Simulation summary

CsCd2MnBr8 in P-1 by r2SCAN+U+rVV10 => hole effective mass at 6° from [11−1] 1.1 m_e, hole effective mass at 15° from [1−11] 4.2 m_e, hole effective mass at 25° from [1−1−1] 34 m_e
C6H5AgN2O2S in P21/c by r2SCAN+rVV10 => m* of holes at 8° from the c-axis 2.5 m_e, mh* (∥ b) 7.7 m_e, hole effective mass mh* at 8° from the (100) normal 8.6 m_e
KNa3WO5 in C2/m by DFT (r2SCAN) => a-axis hole effective mass 3.2 m_e, mh* (∥ b) 26 m_e
Na2Ni2CoO6 in C2/m by r2SCAN+U => a-axis hole effective mass 1.7 m_e, mh* (∥ b) 1.9 m_e, out-of-plane hole effective mass (⊥ ab) 25 m_e
Ca3Sn2S7 in Pbam by DFT (r2SCAN) => a-axis hole effective mass 0.38 m_e, hole effective mass along [001] 5.1 m_e, mh* (∥ b) 12 m_e
Rb3BiV2O8 in P-3m1 by DFT (r2SCAN) => effective mass of holes in the a–b plane 8.0 m_e
ordered Rb0.5Li0.5CoBr4 in P-1 by r2SCAN+U+rVV10 => effective mass of holes at 6° to the ab-plane normal 3.2 m_e, hole effective mass at 6° from [110] 5.9 m_e, [1−10] hole mass 8.7 m_e
Y4NiMn3O12 in P-1 by r2SCAN+U => hole effective mass at 5° from [1−10] 0.62 m_e, effective mass of holes at 11° to the ab-plane normal 1.8 m_e, hole effective mass at 12° from [110] 3.4 m_e
FeSnF4 in C2/c by r2SCAN+U => hole effective mass at 14° from [10−1] 4.1 m_e, hole effective mass at 29° from [101] 12 m_e, mh* (∥ b) 15 m_e
CdIn2Cl2F2 in C2/m by r2SCAN+rVV10 => [10−1] hole mass 0.86 m_e, mh* (∥ b) 1.3 m_e, effective mass of holes at 23° to the ab-plane normal 3.5 m_e
Ce2VO2Se2 in C2/m by DFT (r2SCAN) => mh* (∥ b) 28 m_e
K5HF4 in C2/m by DFT (r2SCAN) => mh* (∥ b) 2.3 m_e
Rb2Au2PaTe4 in C2/m by r2SCAN+rVV10 => mh* (∥ b) 2.3 m_e
Sr2YBiO6 in C2/m by DFT (r2SCAN) => hole effective mass at 14 degrees from the crystallographic a direction 1.5 m_e, effective mass of holes at 14° to the ab-plane normal 3.1 m_e, mh* (∥ b) 4.2 m_e
MnBrCl in C2/m by r2SCAN+U+rVV10 => mh* (∥ b) 0.63 m_e, effective mass of holes at 8° to the ab-plane normal 23 m_e, hole effective mass at 8 degrees from the crystallographic a direction 32 m_e
TlIrTeO6 in Imma by DFT (r2SCAN) => a-axis hole effective mass 1.6 m_e, mh* (∥ b) 2.4 m_e, hole effective mass along [001] 3.6 m_e